Crystal, Theory, Remark, Result
Fm-3m Al(100) on P42/nmc HfO2(001), r²SCAN+rVV10, this method failed a lab check: work of separation, ideal work of separation 1.08 J m⁻²
Zr-terminated ZrB₂(0001) covered by Pb(001), r²SCAN+rVV10, -, "ideal work of separation 2.42 J m⁻²; min(W_sep, 2γ_metal) 0.93 J m⁻²; θc 0 deg; vertical distance across the interface 2.53 Å"
BaO₂H₂(001) (P2₁/c)/AgAuF₄(112) (I4/mcm), r²SCAN+rVV10, -, ideal work of separation 0.79 J m⁻²; shortest interfacial contact distance 2.26 Å; interfacial dipole -2.19 eV
Nb₂B₃(010) (Cmcm)/NaMgAs(001) (P4/nmm), r²SCAN+rVV10, this method failed a lab check: work of separation, ideal work of separation 0.73 J m⁻²
TiO(201̄) (C2/m)/BaTiO₃(100) (Amm2), r²SCAN+rVV10, this method failed a lab check: work of separation, ideal work of separation 3.25 J m⁻²
Cs₂ZrCl₆(110) (Fm3̄m)/La₂Hf₂O₇(110) (Fd3̄m), r²SCAN+rVV10, -, ideal work of separation 0.56 J m⁻²; shortest interfacial contact distance 3.00 Å; interfacial dipole 0.08 eV
Mg(101̄1) (P6₃/mmc)/HfSiO₄(100) (I4₁/amd), r²SCAN+rVV10, this method failed a lab check: work of separation, ideal work of separation 1.00 J m⁻²
Pt₂Si(100) (I4/mmm)/NiO(100) (Fm3̄m), r²SCAN+rVV10, this method failed a lab check: work of separation, ideal work of separation 1.51 J m⁻²
PbSe(100) (Fm3̄m)/CaMg₂N₂(0001) (P3̄m1), r²SCAN+rVV10, -, ideal work of separation 0.71 J m⁻²; shortest interfacial contact distance 2.45 Å; interfacial dipole 0.87 eV
polar orthorhombic hafnia-type HfO₂(210) covered by CuAu(101), r²SCAN+rVV10, this method failed a lab check: a work of adhesion's change between two substrates, "ideal work of separation 1.05 J m⁻²; min(W_sep, 2γ_metal) 1.05 J m⁻²; θc 104 deg"
V₂AlC(0001) (P6₃/mmc)/ScAl₃N₄(010) (Cm) [wurtzite (11-20)], r²SCAN+rVV10, this method failed a lab check: work of separation, ideal work of separation 2.62 J m⁻²
Ni₃Se₂(011̄2) (R32)/AlF₃(101̄4) (R3̄c), r²SCAN+rVV10, this method failed a lab check: work of separation, ideal work of separation 0.48 J m⁻²
P-4m2 AlGaAs2(100) [zincblende (110)] on P-3m1 HfS2(0001), r²SCAN+rVV10, -, ideal work of separation 0.22 J m⁻²; shortest interfacial contact distance 3.26 Å; interfacial dipole -0.19 eV
Ba₄As₂O(101) (I4/mmm)/Mg₄Ta₂O₉(0001) (P3̄c1), r²SCAN+rVV10, -, ideal work of separation 1.45 J m⁻²; shortest interfacial contact distance 1.91 Å; interfacial dipole -0.64 eV
Ni₃Sn₄(001) (C2/m)/RbCl(100) (Fm3̄m), r²SCAN+rVV10, this method failed a lab check: work of separation, ideal work of separation 0.27 J m⁻²
Ta-terminated Ta₂B(001) covered by Ir(001), r²SCAN+rVV10, this method failed its lab check, "ideal work of separation 6.68 J m⁻²; min(W_sep, 2γ_metal) 6.68 J m⁻²; θc 28 deg"